r²SCAN run on orthorhombic NiCo₂V₃Si₃ (space group Amm2) finished: volume = 12 Å3/atom
HSE run on NaCr3Se5 (space group Cmcm) finished: calculated energy gap = 0.0 eV